Calculated properties

Q: What does LAK on r2SCAN geometries give for an O atom (bonded to 2 Ga and 1 Zn; to 1 In, 2 Ga and 1 Zn without the defect; 3.20 Å from the defect) at an O vacancy (charge 0; the missing O was bonded to 1 In, 1 Ga and 2 Zn; nearest metals Ga at 1.8 Å, In at 2.3 Å, Zn at 2.5 Å, Zn at 2.5 Å and Zn at 3.2 Å) in a-InGaZnO4 (remark: such values missed their lab check; a learned potential made the glass)?
A: The quadrupole coupling C_Q of ¹⁷O is 3.64 MHz.

Q: What does HSE06 on r2SCAN geometries give for an O atom (bonded to 1 Ga and 3 Zn at 1.84 to 2.15 Å) in amorphous phase of In-Ga-Zn-O with 1:1:2 cation stoichiometry (quenched sample no. 3, free of defects) (remark: such values missed their lab check; a learned potential made the glass)?
A: The quadrupole coupling C_Q of ¹⁷O is -4.46 MHz.